Calculated properties

LiSrAmTeO6 in Pc; r2SCAN shifted to the HSE06 gap; refractive index at 589 nm (along b) 1.93; refractive index at 589 nm (along c) 1.94; refractive index at 589 nm (perpendicular to the bc plane) 1.95
K4Ti2(PO4)F9 in P21/c; r2SCAN shifted to the HSE06 gap; refractive index at 589 nm (along a) 1.55; refractive index at 589 nm (along b) 1.58; refractive index at 589 nm (perpendicular to the ab plane) 1.58
C4H8AgNO4S2 in P21/c; r2SCAN+rVV10 shifted to the HSE06 gap; refractive index at 589 nm (along b) 1.80; refractive index at 589 nm (along a) 1.85; refractive index at 589 nm (perpendicular to the ab plane) 1.88
Cs2PaI2Br4 in C2/m; r2SCAN+rVV10 shifted to the HSE06 gap; refractive index at 589 nm (at 24° from c) 1.81; refractive index at 589 nm (along b) 1.82; refractive index at 589 nm (at 23° from a) 1.86
K6Cu2O5 in C2/m; r2SCAN shifted to the HSE06 gap; refractive index at 589 nm (at 43° from c) 1.65; refractive index at 589 nm (along b) 1.75; refractive index at 589 nm (at 40° from a) 2.04
Rb2GeW3O12 in C2; r2SCAN shifted to the HSE06 gap; refractive index at 589 nm (along b) 2.04; refractive index at 589 nm (at 51° from c) 2.10; refractive index at 589 nm (at 18° from a) 2.13
RaTlBi in P3m1; r2SCAN shifted to the HSE06 gap with spin–orbit coupling; refractive index at 589 nm (across c) 3.58; refractive index at 589 nm (along c) 3.59
K2YSbTe4 in P2/m; r2SCAN+rVV10 shifted to the HSE06 gap; refractive index at 589 nm (nearly perpendicular to the ab plane) 3.17; refractive index at 589 nm (at 3° from a) 4.28; refractive index at 589 nm (along b) 4.34
VSbO5 in C2/c; r2SCAN shifted to the HSE06 gap; refractive index at 589 nm (at 27° from c) 1.97; refractive index at 589 nm (at 51° from a) 2.04; refractive index at 589 nm (along b) 2.07
Ca2In2O5 in Pnma; r2SCAN shifted to the HSE06 gap; refractive index at 589 nm (along a) 1.98; refractive index at 589 nm (along b) 1.98; refractive index at 589 nm (along c) 1.96
C34H32N2O4 in P-1; r2SCAN+rVV10 shifted to the HSE06 gap; refractive index at 589 nm (at 19° from a) 1.62; refractive index at 589 nm (at 52° from b) 2.14; refractive index at 589 nm (at 40° from c) 2.38
Sn2TeSe in Pmc21; r2SCAN+rVV10 shifted to the HSE06 gap; refractive index at 589 nm (along a) 6.03; refractive index at 589 nm (along b) 6.25; refractive index at 589 nm (along c) 5.04